Computed values

A surface Ti atom (bonded to 5 N, and to O of the adsorbate; 0.1 Å below the adsorbate-free surface's top heavy atom) beside intact adsorbed COS on bare, unpassivated (100) TiN (coverage 0.86 per nm²) was studied in RPBE ΔSCF on r²SCAN+rVV10 geometries (remark: its lab check passed, but had no case like this; its calibration, in a metal, may not carry over), where its Ti 2p3/2 binding energy (referenced to the Fermi level, calibrated to one measured line) equals 454.94 eV.
A Ti atom (in Cl3Ti; bonded to 3 Cl, and to 3 O of the surface) of reacted TiCl4 (split into Cl3Ti (on In and O) and Cl (on In)) on bare (111) surface of cubic bixbyite In$_2$O$_3$ (coverage 0.56 per nm²) was studied in r²SCAN ΔSCF on r²SCAN+rVV10 geometries (remark: its lab check passed, but had no case like this; its calibration, in a metal, may not carry over; other products may be lower; less sure, as electrons probably drifted into a level that the hole pulls down; less sure for a transition metal in a compound), where its Ti 2p3/2 BE (vs. E$_{vac}$ of the adsorbate-free surface, one-point calibration to experiment) equals 463.01 eV.
Within HSE06 ΔSCF on r²SCAN+rVV10 geometries, a Ti atom (in Cl3Ti; bonded to 3 Cl, and to 2 O of the surface) of the adsorbed product of the step O-H* + TiCl4 → O-TiCl3* + HCl on hydroxylated monoclinic ZrO2(-111), with 4.5 bridging OH per nm² (coverage 0.75 per nm²) (remark: its lab check passed, but had no case like this; its calibration, in a metal, may not carry over; the product may have lower forms; less sure, as electrons probably drifted into a level that the hole pulls down; less sure for a transition metal in a compound) is found to have a Ti 2p3/2 BE (vs. E$_{vac}$ of the adsorbate-free surface, one-point calibration to experiment) of 462.19 eV.
A Ti atom (in Cl3H5HfN3Ti; bonded to 2 N and 3 Cl, and to N of the surface) of the adsorbed product of the step Hf-N-H* + TiCl4 → Hf-N-TiCl3* + HCl (earlier: HfCl4 binds at N-H and loses Cl as HCl, then NH3 replaces the grafted group's Cl with NH2, releasing HCl (three times)) on β-Si$_3$N$_4$(0001) surface with 6.0 NH$_2$ and 6.0 NH groups per nm² (coverage 0.67 per nm²) was studied in PBEsol ΔSCF on r²SCAN+rVV10 geometries (remark: its lab check passed, but had no case like this; its calibration, in a metal, may not carry over; the product may have lower forms; less sure, as electrons probably drifted into a level that the hole pulls down; less sure for a transition metal in a compound), where its Ti 2p3/2 BE (vs. E$_{vac}$ of the adsorbate-free surface, one-point calibration to experiment) equals 460.27 eV.
Within r²SCAN ΔSCF on r²SCAN+rVV10 geometries, a Ti atom (bonded to 4 Cl, and to 2 O of the surface) of intact adsorbed TiCl4 on bare amorphous Al2O3 (coverage 0.90 per nm²) (remark: its lab check passed, but had no case like this; one small patch, and a learned potential made the glass; its calibration, in a metal, may not carry over; at best metastable, as a reacted form is lower; less sure, as electrons probably drifted into a level that the hole pulls down; less sure for a transition metal in a compound) is found to have a Ti 2p3/2 BE (vs. E$_{vac}$ of the adsorbate-free surface, one-point calibration to experiment) of 464.15 eV.
A surface Ti atom (bonded to 10 Ti, and to C, O and Co of the adsorbate; 0.3 Å below the adsorbate-free surface's top heavy atom) beside the adsorbed product of the step CoCp(CO)2 → Co(C5H5)(CO)* + CO* on clean Ti(0001) (coverage 0.84 per nm²) was studied in PBEsol ΔSCF on r²SCAN+rVV10 geometries (remark: its lab check passed, but had no case like this; the product may have lower forms), where its Ti 2p3/2 binding energy (referenced to the Fermi level, calibrated to one measured line) equals 453.57 eV and its titanium 2p3/2 core-electron binding energy shift (ΔCEBE) from the same level in the substrate equals -0.17 eV.
Within r²SCAN ΔSCF on r²SCAN+rVV10 geometries, a surface Ti atom (bonded to 5 O, and to N of the adsorbate; 1.5 Å below the adsorbate-free surface's top heavy atom) beside intact adsorbed SiMe2(NMe2)2 on hydroxylated (001) face of anatase-phase TiO$_2$ bearing 4.7 terminal OH groups per square nanometer (coverage 0.78 per nm²) (remark: its lab check passed, but had no case like this; the real surface's full reconstruction is left out; its calibration, in a metal, may not carry over; at best metastable, as a reacted form is lower; less sure, as electrons probably drifted into a level that the hole pulls down; less sure for a transition metal in a compound) is found to have a Ti 2p3/2 BE (vs. E$_{vac}$ of the adsorbate-free surface, one-point calibration to experiment) of 463.19 eV.
Within PBEsol ΔSCF on r²SCAN geometries, a Ti atom (bonded to 3 N at 2.07 to 2.11 Å and 1 O at 2.15 Å; 4.1 Å from the defect's centre; in the electrode's outer plane that the polarization points away from) at F on O's site (1.4 Å outside the electrode's outer plane that the polarization points away from) in a stack of Hf$_{0.5}$Zr$_{0.5}$O$_2$ (orthorhombic) between TiN(111) contacts (remark: atoms' shifts narrowly missed their lab check; one small model of the interface; atoms move off their sites; the stack's own moments are left out) is found to have a Ti 2p3/2 BE (vs. E$_F$, calibrated to one measured line) of 455.22 eV, a Ti 2p core-level shift relative to the mean binding energy inside the defect-free electrode of -0.34 eV, an initial-state component of the Ti 2p binding-energy shift, referenced to the average peak position inside the electrode in the defect-free structure of -0.26 eV and a Ti 2p final-state shift vs. the mean peak position in the electrode interior in the absence of the defect of -0.08 eV.
Within PBEsol ΔSCF on r²SCAN geometries, a Ti atom (bonded to 1 H at 1.81 Å, 1 C at 2.16 Å and 3 Al at 2.67 to 2.83 Å; bonded to the added H; in the electrode's outer plane) at H on O's site (1.6 Å into the monoclinic HfO2(001) from the electrode's outer plane) in a stack of (001)-oriented monoclinic HfO$_2$ between (001)-oriented Ti$_3$AlC electrodes (remark: atoms' shifts narrowly missed their lab check; one small model of the interface; the stack's own moments are left out) is found to have a Ti 2p3/2 BE (vs. E$_F$, calibrated to one measured line) of 454.78 eV, a Ti 2p core-level shift relative to the mean binding energy inside the defect-free electrode of 0.19 eV, an initial-state component of the Ti 2p binding-energy shift, referenced to the average peak position inside the electrode in the defect-free structure of 0.26 eV and a Ti 2p final-state shift vs. the mean peak position in the electrode interior in the absence of the defect of -0.07 eV.
Within PBEsol ΔSCF on r²SCAN+rVV10 geometries, a surface Ti atom (bonded to H and 8 Si; 0.1 Å below the adsorbate-free surface's top heavy atom) beside intact adsorbed W(NtBu)2(NMe2)2 on bare C54-TiSi2(001) (coverage 0.64 per nm²) (remark: its lab check passed, but had no case like this; the thin slab distorts; the surface is metastable, as it has a lower form; partly dissociated, with a bond stretched by over 18%; its calibration, in a metal, may not carry over; a bond of the surface opens) is found to have a Ti 2p3/2 binding energy (referenced to the Fermi level, calibrated to one measured line) of 453.58 eV.
A Ti atom (in Cl3Ti; bonded to 3 Cl, and to 2 N of the surface) of the adsorbed product of the step TiCl4 → TiCl3* + Cl* on bare AlN(10-10) (coverage 1.08 per nm²) was studied in HSE06 ΔSCF on r²SCAN+rVV10 geometries (remark: its lab check passed, but had no case like this; its calibration, in a metal, may not carry over; the product may have lower forms; less sure, as electrons probably drifted into a level that the hole pulls down; less sure for a transition metal in a compound), where its Ti 2p3/2 BE (vs. E$_{vac}$ of the adsorbate-free surface, one-point calibration to experiment) equals 461.66 eV.
Within RPBE ΔSCF on r²SCAN+rVV10 geometries, a Ti atom (in I3Ti; bonded to 3 I, and to 4 Rh of the surface) of reacted TiI4 (split into I3Ti (on Rh) and I (on Rh)) on clean Rh(111) (coverage 1.01 per nm²) (remark: its lab check passed, but had no case like this; its calibration, in a metal, may not carry over; other products may be lower; less sure for a transition metal in a compound) is found to have a Ti 2p3/2 binding energy (referenced to the Fermi level, calibrated to one measured line) of 454.37 eV.
Within HSE06 ΔSCF on r²SCAN+rVV10 geometries, a Ti atom (in C9H21O3Ti; bonded to 3 O, and to 2 O of the surface) of the adsorbed product of the step O-H* + Ti(OiPr)4 → O-Ti(OiPr)3* + iPrOH on amorphous HfO2 with 6.7 OH per nm² (coverage 0.84 per nm²) (remark: its lab check passed, but had no case like this; one small patch, and a learned potential made the glass; its calibration, in a metal, may not carry over; the product may have lower forms; less sure for a transition metal in a compound) is found to have a Ti 2p3/2 BE (vs. E$_{vac}$ of the adsorbate-free surface, one-point calibration to experiment) of 461.92 eV.